Formula, Space group, Case, Theory, Electron affinity [eV]
ScSeS(001) surface, "C2/m, no. 12", thickness t = 5.0 Å, WC, 4.1
Cu2CdIn2Se5(010) surface, "Cm, no. 8", thickness t = 6.2 Å, HSE12, 4.6